Computed values

| Compound | Symmetry | Case | Functional | Remark | Result |
|---|---|---|---|---|---|
| Ta3W2N5 | Amm2 | neutral Ta-on-W antisite (site 1 of 2), 50-atom cell | DFT (r2SCAN) | - | density of states within about 0.4 eV of the Fermi level 0.320 states/eV per atom |
| Al₃Ir | P6₃/mmc | - | PBEsol+SOC | - | density of states within about 0.4 eV of the Fermi level 0.231 states/eV per atom |
| Cu₂Ag | Fd3̄m | neutral silver vacancy, cell size N_atoms = 24 | hybrid DFT (HSE06) | - | density of states within about 0.4 eV of the Fermi level 0.239 states/eV per atom |
| Al₉Y₂Sr | R3̄m | neutral aluminum vacancy (site 1 of 3), cell size N_atoms = 48 | HSEsol | - | density of states within about 0.4 eV of the Fermi level 0.371 states/eV per atom |
| Li2MgIrO4 | P2/m | neutral Mg vacancy, 32-atom cell | DFT-PBEsol | - | density of states within about 0.4 eV of the Fermi level 0.401 states/eV per atom; spin polarisation near the Fermi level -25.20 %; net spin moment of the cell 4.886 μB; largest spin moment on one atom 0.669 μB |
| L12 CrPt3 | Pm-3m | Rh substituting for Cr, 1 in 8 | r2SCAN+rVV10 | doubtful | density of states within about 0.4 eV of the Fermi level 1.134 states/eV per atom; spin polarisation near the Fermi level 41.45 %; net spin moment of the cell 18.35 μB; largest spin moment on one atom 3.147 μB |
| Pd9CuIn2 | P4/mmm | neutral Pd vacancy (site 1 of 4), 24-atom cell | DFT-PBEsol | - | density of states within about 0.4 eV of the Fermi level 0.796 states/eV per atom |
| Zr₆HfN₇ | I4/mmm | oxygen-on-nitrogen substitution (site 2 of 4), dopant: O, 7.14% | HLE17 | - | density of states within about 0.4 eV of the Fermi level 0.369 states/eV per atom |
| In₃Pd₁₂W | P4/mmm | neutral palladium vacancy (site 4 of 5), cell size N_atoms = 32 | rMS-RPBEl | - | density of states within about 0.4 eV of the Fermi level 0.543 states/eV per atom |
| LaCuO3 | R-3c | Mg substituting for La, 25% Mg | HISS+SOC | - | density of states within about 0.4 eV of the Fermi level 0.162 states/eV per atom |
| Al₃CoRhIr | Pmm2 | neutral iridium vacancy (next to 8 Al, 2 Co and 4 Ir), cell size N_atoms = 48 | DFT (r2SCAN) | - | density of states within about 0.4 eV of the Fermi level 0.257 states/eV per atom; spin polarisation near the Fermi level 21.69 %; largest spin moment on one atom 0.862 μB |
| SnCu₅As | P4/mmm | germanium-on-arsenic substitution, substituted fraction x = 1/4 | DFT (r2SCAN) | - | density of states within about 0.4 eV of the Fermi level 0.275 states/eV per atom |
| Nb₆TaC₂N₅ | P6̄m2 | - | optB86b-vdW | - | density of states within about 0.4 eV of the Fermi level 0.389 states/eV per atom |
| NaAlSi | P4/nmm | neutral Na vacancy, 24-atom cell | DFT-PBEsol | doubtful | density of states within about 0.4 eV of the Fermi level 0.175 states/eV per atom |
| Ir₆YGe₃Si | P6̄m2 | neutral interstitial iridium, cell size N_atoms = 33 | DFT (r2SCAN) | - | density of states within about 0.4 eV of the Fermi level 0.354 states/eV per atom |
| Zr₂Al₄C₅ | C2/m | - | r2SCAN+SOC | - | density of states within about 0.4 eV of the Fermi level 0.153 states/eV per atom |